DFT results

| Compound | Space group | System | Functional | Remark | Result |
|---|---|---|---|---|---|
| clean Ni(111) surface | - | surface Ni atom (bonded to H and 9 Ni; level with the adsorbate-free surface's top heavy atom; one of 2 alike) beside the adsorbed product of the step NH3 → NH2* + H* (NH3 dissociates at a bond to H), areal coverage of 1.20 per square nanometer | PBEsol ΔSCF on r2SCAN+rVV10 geometries | its calibration, in a metal, may not carry over; the product may have lower forms; about the mean of a spin-split line | BE(Ni 2p3/2) relative to the Fermi edge with single-line experimental calibration 851.88 eV |
| initially bare amorphous Al2O3, after adsorbing 7.2 HCl per nm² | - | 1.11 nm² cell | RPBE//r2SCAN+rVV10 | a rebuilt layer, which a real surface needn't reach; one patch of a glass that a learned potential made | vacuum level shift relative to the unmodified surface, referenced to the electrostatic potential deep in the slab 1.07 eV |
| Si–N bond-breaking reaction of Si(NHSiH3)(NH2)2-NH2 (a cluster representing silicon nitride) with HF and H3PO4 in water | - | reactants plus 3 explicit H2O, preformed etchant complex conc. 1 M, associative mechanism | ωB97M-V/SMD//B3LYP-D4 | this method missed its lab check; in ωB97M-V/SMD it lies below a neighboring minimum, so is no barrier from that side | G_rel of the 3rd TS (H transfer, T = 25 °C, zero at separated reactants) -82.0 kJ/mol |
| fluorine-terminated rutile SnO2(110) at 9.3 F nm⁻² | - | reaction Sn* + 4 F* + 3 SiBr4(g) → Sn vacancy + SnFBr3(g) + 3 SiFBr3(g) at a top Sn atom (originally bonded to 5 O and 1 F), A = 1.29 nm² per surface cell | HSE06-D3(BJ)//r2SCAN+rVV10 | r2SCAN+rVV10 missed its lab check on which materials etch; sensitive to the slab's thickness | overall reaction energy, normalized per atom removed 2.53 eV |
| Pd | Fm-3m | P trapped at a vacancy, vacancies in equilibrium, under 1 bar of P2, if no compound forms | r2SCAN+rVV10 on rescaled r2SCAN geometries | not checked against measurements; run without spin, though r2SCAN would give the crystal moments; beyond the dilute limit, so only a formal value | common logarithm of the equilibrium P-to-host atom ratio in solid solution at 100 °C 25.3; common logarithm of the equilibrium P-to-host atom ratio in solid solution at 400 °C 12.7; common logarithm of the equilibrium P-to-host atom ratio in solid solution at 800 °C 6.9 |
| reaction H2O* → OH* + H* on Si-terminated IrSi(011) (axes b < a < c) precovered with 5.1 OH per nm² | - | lateral cell area: 1.57 nm² | rev-vdW-DF2 | not checked against measurements; the layer rearranges into a higher form than its reference, and a lower one may exist | surface reaction energy ΔE, each adsorbate in its own cell 0.06 eV |
| bixbyite In2O3 | - | Ag_In, charge +1, spin 1/2, on the In site with 6 O at a mean 2.18 Å, about Ci symmetry, nucleus: In with 6 O at 2.13 to 2.28 Å, 3.37 Å from the atom with the most spin, mean of 2 alike | DFT-HSE06 | the isotropic part lacks core polarization | A(¹¹⁵In) principal value (smallest in magnitude) -58.5 MHz; intermediate-magnitude principal value of the ¹¹⁵In hyperfine tensor -59.1 MHz; A(¹¹⁵In) principal value (largest in magnitude) -61.1 MHz |
| amorphous indium gallium zinc oxide with an atomic ratio of In:Ga:Zn = 2:3:1 | - | O atom (bonded to 1 In, 1 Ga and 2 Zn; 3.76 Å from the defect) at an O vacancy (charge +2; the missing O was bonded to 1 In and 2 Ga; nearest metals Ga at 2.4 Å, In at 2.5 Å, Ga at 3.4 Å, In at 3.4 Å and Ga at 3.4 Å) | DFT-r2SCAN | such values missed their lab check; a learned potential made the glass; includes a lasting rearrangement of the glass; the sign means little, as η is near 1 | oxygen-17 quadrupolar coupling C_Q 2.96 MHz; asymmetry parameter η of the electric field gradient tensor 0.90 |
| cubic ZnS | F-43m | Zn-site Li at the 30° S-core Shockley partial, Burgers vector 1/6⟨112⟩, line along ⟨110⟩, glide plane (111), core structure: glide set, unreconstructed, one defect per 15.2 Å of line | HSE06 on r2SCAN geometries | not checked against measurements | lowest-formation-energy charge state in the dislocation core, E_F at midgap 1 e; most stable charge state in the bulk with the Fermi level at mid-gap -1 e |
| bare Al(111) | - | surface Al atom (bonded to 6 Al, and to C of the adsorbate; 0.6 Å above the adsorbate-free surface's top heavy atom) beside the adsorbed product of the step GaMe3 → GaMe2* + Me*, coverage 0.91 per nm² | r2SCAN on r2SCAN+rVV10 geometries | the product may have lower forms | ground-state partial charge on Al from Bader analysis 0.99 e; Bader charge of Al with the core hole (hole charge included) -0.24 e |
| 4H-SiC (space group P6₃mc) with 1.56% of the C atoms replaced by Mg (7.6×10²⁰ cm⁻³) | - | periodic array of neutral dopants, hexagonal site beside 4 Si, at the undoped r2SCAN lattice, site symmetry m, no SOC | TASK on r2SCAN geometries | not checked against measurements; another form is close in energy, and other methods may prefer it; other states lie between the host-like edges | calculated doped-minus-undoped band gap difference using the host-like band edges 0.186 eV |
| monoclinic HfO2 with a fluorinated (001) face carrying bridging fluorine at an areal density of 7.6 nm⁻² | - | surface Hf atom (bonded to 4 O and 2 F, and to F of the adsorbate; 1.5 Å below the adsorbate-free surface's top heavy atom) beside reacted NF3 (split into NO (with O from the slab, with no bond to the surface) and 3 × F (on Hf)), areal coverage of 0.95 per square nanometer | r2SCAN ΔSCF on r2SCAN+rVV10 geometries | its lab check passed, but had no case like this; one of several forms of this termination; the surface is metastable, as it has a lower form; its calibration, in a metal, may not carry over; other products may be lower; less sure for a transition metal in a compound | E_B(Hf 4f7/2) (adsorbate-free surface E_vac = 0, calibrated to one experimental line) 23.57 eV |